DFT results

We ran one-shot HSE06 on r2SCAN+rVV10 orbitals and geometries on the 7-cation-layer α-Al2O3(0001) slab (corundum, R-3c) in vacuum (indexing cell 4.8 × 4.8 × 13.0 Å, 2×2 surface supercell, bare faces, 1 Sc-for-Al substitution per 78 Å² cell, centrally placed dopants) (remark: not checked against measurements) and found that its solution energy (taking up bixbyite Sc2O3 and giving off corundum) is 1.059 eV per Sc.